DFT results

formula & space group & functional & result \\
\hline
ordered Ta1.5Nb1.5B2 & Amm2 & r2SCAN & mean Ta Bader volume 13.5 Å^3; mean Nb Bader volume 13.8 Å^3; mean B Bader volume 11.0 Å^3 \\
ordered Mg0.5Cd0.5S & P1 & r2SCAN & Mg–S nearest-neighbor distance 2.43 Å; Cd–S nearest-neighbor distance 2.51 Å \\
PtSbSe4 & C2/m & r2SCAN+rVV10 & bandwidth of hyperbolic dispersion 0.00 eV; mean imaginary part of the interband dielectric function from 800 to 2500 nm 7.6 \\
barite-type BaSeO4 & - & r2SCAN & CBM effective mass 0.58 m0 \\
BaAg2Te2 & Pnma & r2SCAN+rVV10 shifted to the HSE06 gap & theoretical absorption onset energy minus bandgap 0.05 eV; absorption threshold for vertical transitions at α = 10 μm⁻¹ 2.09 eV; direct optical absorption coefficient α at λ = 589 nm 11 per μm; η_max of an ideal 0.5 μm thick solar cell (direct transitions only) 30.5 % \\
Pt3Ge & Cmcm & r2SCAN & Fermi-level density of states 0.43 per eV per atom \\
C13H9N3O4Se & P-1 & r2SCAN+rVV10 & H–O nearest-neighbor distance 1.02 Å; C–H nearest-neighbor distance 1.08 Å; C–O nearest-neighbor distance 1.22 Å; O–N nearest-neighbor distance 1.23 Å; C–N nearest-neighbor distance 1.33 Å; shortest C–C distance 1.37 Å \\
WPd6Au & P4/mmm & r2SCAN & reflectivity for light of wavelength 450 nm 65 %; reflectivity for light of wavelength 550 nm 66 %; reflectivity for light of wavelength 633 nm 69 %; reflectivity for light of wavelength 650 nm 69 % \\
CuP4Se3Cl & P21/c & r2SCAN+rVV10 & shortest P–P distance 2.21 Å; Cu–P nearest-neighbor distance 2.22 Å; P–Se nearest-neighbor distance 2.24 Å; Cu–Cl nearest-neighbor distance 2.28 Å \\
Sr2PdZn6 & P-3m1 & r2SCAN & bandwidth of hyperbolic dispersion 0.00 eV; mean imaginary part of the interband dielectric function from 800 to 2500 nm 46 \\
Sr2ZrPt7Ge3 & I-4m2 & r2SCAN & intraband plasma frequency 2.92 eV; rms band velocity at the Fermi level 4.07 ×10⁵ m/s; ρ·λ 26.4 ×10⁻¹⁶ Ω m²; lowest plasma frequency ω_p 1.51 eV; ω_p,max 3.42 eV; resistivity × MFP along the best axis 19.2 ×10⁻¹⁶ Ω m² \\
Pu2AsS & R-3m & r2SCAN & interband ε_2 at 0.5 eV 18; interband ε_2 at 0.75 eV 17; interband ε_2 at 1 eV 18; interband ε_2 at 1.25 eV 32; interband ε_2 at 1.5 eV 16; interband ε_2 at 2 eV 8.0 \\
LiMg2Ir & Fm-3m & r2SCAN & Fermi-level density of states 0.31 per eV per atom \\
InHf4N2S & P-6m2 & r2SCAN & optical absorption per unit volume of a small spherical particle in water between 400 and 700 nm 16 μm²/μm³; optical absorption per unit volume of a small spherical particle in water between 700 and 1350 nm 5.8 μm²/μm³ \\
CsAg2Sc3Te6 & C2/m & r2SCAN+rVV10 & occupation n_5s per Te atom 1.8; mean energy of the filled tellurium 5s states measured from the valence band edge -11.14 eV; occupation n_5p per Te atom 4.7; mean energy of the filled tellurium 5p states measured from the valence band edge -2.59 eV \\
SbB3O6 & C2 & r2SCAN shifted to the HSE06 gap & refractive index at 589 nm for light polarized along b 1.74; index of refraction at 45° to the a-axis for a wavelength of 589 nm 1.79; n at 589 nm along the indicatrix axis 30° from the crystallographic c axis 1.91 \\
C7H12O6 & P2_1 & HSE06 & theoretical direct band gap 6.10 eV; theoretical band gap with SOC 6.03 eV \\
CCl3F & Pbca & r2SCAN+rVV10 shifted to the HSE06 gap & absorption threshold for vertical transitions at α = 1 μm⁻¹ 6.58 eV; theoretical absorption onset energy minus bandgap 0.26 eV; absorption threshold for vertical transitions at α = 10 μm⁻¹ 7.02 eV; direct optical absorption coefficient α at λ = 589 nm 0.00 per μm; η_max of an ideal 0.5 μm thick solar cell (direct transitions only) 0.0 % \\
ScZnAl & P-6m2 & r2SCAN & λ_dip (reflectance) 430 nm; reflectance at the dip 39 % \\
C29H28O4 & I-4 & r2SCAN+rVV10 & effective mass of electrons along the crystallographic c axis 2.7 m0 \\
SrCu3Se3 & R-3 & r2SCAN & avg. Bader charge (Sr) 1.47 e; avg. Bader charge (Cu) 0.42 e; avg. Bader charge (Se) -0.91 e \\
Sr2AuAs & Amm2 & r2SCAN+rVV10 & cell volume per atom 28.4 Å^3/atom \\
C5H6O6U & P2_1/c & r2SCAN+rVV10 shifted to the HSE06 gap & n at 589 nm along the indicatrix axis 37° from the crystallographic c axis 1.70; index of refraction at 38° to the a-axis for a wavelength of 589 nm 1.72; refractive index at 589 nm for light polarized along b 1.75 \\
Zr2GeTe & R3m & r2SCAN & enthalpy of formation -0.97 eV/atom \\
Heusler Au2MnIn & - & r2SCAN & Fermi-level density of states 0.36 per eV per atom \\
Mg8Rh2Ag & C2/m & r2SCAN & EFG tensor eigenvalue V_zz for Rh -1.07 ×10²¹ V/m²; η_Q(Rh) 0.20; EFG tensor eigenvalue V_zz for Ag -3.53 ×10²¹ V/m²; η_Q(Ag) 0.76 \\
Li3Mg2MoO6 & C2/m & r2SCAN+U & mean Li Bader volume 3.0 Å^3; mean Mg Bader volume 4.4 Å^3; mean Mo Bader volume 9.1 Å^3; mean O Bader volume 14.0 Å^3 \\
Ca3Ag3Al & C2/m & r2SCAN & avg. Bader charge (Ca) 1.36 e; avg. Bader charge (Ag) -1.54 e; avg. Bader charge (Al) 0.54 e \\
C3H9B3Cl9N3Si3 & R3c & r2SCAN+rVV10 & avg. Bader charge (Si) 2.96 e; avg. Bader charge (B) 2.22 e; avg. Bader charge (C) -1.48 e; avg. Bader charge (N) -1.91 e; avg. Bader charge (H) 0.18 e; avg. Bader charge (Cl) -0.77 e \\
Ca2BiTaO6 & R-3 & r2SCAN & convex hull distance ΔE_hull 81 meV per atom; cohesion energy 5.89 eV/atom; volumetric mass density 6.68 g/cc; formation energy E_f calculated with spin–orbit coupling (SOC) -2.695 eV/atom \\
EuRhIn & Pnma & r2SCAN+U & site-averaged Eu spin moment (incl. induced contributions) 7.12 μB \\
LaScAg & P4/nmm & r2SCAN & magnitude of e²qQ/h at the Sc site 6.69 MHz; maximum scandium nuclear quadrupole resonance (NQR) frequency 1.43 MHz; EFG tensor eigenvalue V_zz for Ag 5.14 ×10²¹ V/m²; η_Q(Ag) 0.00 \\